According to DFT (r2SCAN), tantalum nitride (TaN) (P-6m2) (WC-type structure, under a constant hydrostatic pressure of 4 GPa, in tension along [2-1-10], other stresses relaxed, stress and strain counted from the hydrostatic state) has a d(Ta–N) of the most stretched bond at tensile strain ε = 0% of 2.218 Å, a d(Ta–N) of the most stretched bond at tensile strain ε = 1% of 2.225 Å, a d(Ta–N) of the most stretched bond at tensile strain ε = 2.5% of 2.235 Å, a d(Ta–N) of the most stretched bond at tensile strain ε = 5% of 2.254 Å, a d(Ta–N) of the most stretched bond at tensile strain ε = 7.5% of 2.273 Å and a d(Ta–N) of the most stretched bond at tensile strain ε = 10% of 2.293 Å.